DFT results

formula	symmetry	case	functional	remark	result
rutile TiO2	-	(110) film strained 25% of the way to the lattice of IrO2, space group Cmm2, the ideal rutile cell's axes a ≤ b	DFT (PBEsol)	not checked against measurements; functionals disagree on whether it's polar; the cell is polar, so this may be a frozen ferroelectric's response; undoped rutile TiO2 comes out much too soft	polarization P from ionic displacements and formal charges 18.1 μC/cm2
hydroxylated α-Al2O3(0001), with 15.3 bridging OH per nm²	-	Ti atom (in Cl2Ti; bonded to 2 Cl, and to 3 O of the surface) of the adsorbed product of the step O-H* + O-TiCl3* → (O)2TiCl2* + HCl (earlier: TiCl4 binds at O-H and loses Cl as HCl), coverage 0.73 per nm²	r2SCAN on r2SCAN+rVV10 geometries	the product may have lower forms; less sure, as electrons probably drifted into a level that the hole pulls down	final-state Bader charge of Ti, including the core-hole charge 1.93 e; adsorbate's uptake of Bader electrons in response to core ionisation (overstates the charge transfer) 0.75
AlSb	-	C<sub>Sb</sub>, charge -1	PBEsol (partly with r2SCAN force constants) + T-matrix	not checked against measurements; the defect's scattering is probably a little low; a weak resonance can come from the cell's size	phonon frequency at the scattering resonance 3.0 THz
MgO	-	Va<sub>O</sub>, in its lowest form at each charge	HSE06 hybrid DFT	not checked against measurements	hydrostatic strain-induced shift in formation energy for charge state q = +2 at ΔV/V = -1.5%, with E<sub>F</sub> at the valence band maximum 94 meV; hydrostatic strain-induced shift in formation energy for charge state q = +2 at ΔV/V = +1.5%, with E<sub>F</sub> at the valence band maximum -96 meV; formation enthalpy change of the defect in charge state +2 with -2% equibiaxial strain in the (001) plane, Fermi energy at the valence-band edge 263 meV; formation enthalpy change of the defect in charge state +2 with +2% equibiaxial strain in the (001) plane, Fermi energy at the valence-band edge -128 meV; ΔE<sub>f</sub> (q = +2, E<sub>F</sub> = E<sub>VBM</sub>) at -1% strain under uniaxial stress along [110] 103 meV; ΔE<sub>f</sub> (q = +2, E<sub>F</sub> = E<sub>VBM</sub>) at +1% strain under uniaxial stress along [110] 46 meV
bare tungsten(110)	-	reaction Mo(CO)6 → Mo(CO)5* + CO* at a full inhibitor layer of thiophene (bound by thiophene → C4H4S*; 2.7 per nm²), 1.48 nm² cell, gas at 10 Pa	transition-state theory on r2SCAN+rVV10	not checked against measurements; from a constrained structure, not a true saddle; other bonds change too; the top may be a constrained point on the way into the layer; with estimated vibrations	log10 of the site-normalised net rate (s⁻¹) at 150 °C, parallel reactions not considered -4.2; log10 of the site-normalised net rate (s⁻¹) at 250 °C, parallel reactions not considered -3.8; log10 of the site-normalised net rate (s⁻¹) at 350 °C, parallel reactions not considered -3.5
bulk solid LaF<sub>3</sub>	P-3c1	etch reaction LaF3(s) + CH3COOH(g) → LaF2(CH3COO)(g) + HF(g)	rev-vdW-DF2//r2SCAN+rVV10	only r2SCAN+rVV10 has a lab check's verdict	overall reaction energy per atom removed 3.77 eV
cubic RhSi	P2<sub>1</sub>3	Rh<sub>i</sub>	RPBE + dilute-defect thermodynamics	not checked against measurements	effective energy of formation of the defect at low temperature, stoichiometric crystal 3.93 eV
cubic Cu	Fm-3m	In substituting for Cu at the (111) coherent twin boundary	r2SCAN meta-GGA	-	QTAIM charge of In in the site adjacent to the fault plane 0.42 e; nearest-neighbour distance of In at the site closest to the fault plane 2.603 Å; Q<sub>Bader</sub>(In), far from the fault 0.42 e; shortest bond length of In in the bulk-like region away from the fault 2.602 Å; defect relaxation volume away from the fault, in the bulk-like region 9.8 Å3